α-BeO, nitrogen atom occupying an oxygen lattice site (N_O), charge state q = 0, spin S = 1/2; r²SCAN + T-matrix (remark: not checked against measurements; leaves out scattering by the defect's spin or reorientation); first (lowest) phonon-scattering resonance frequency, from phase shifts, whether sharp or broad: 15 THz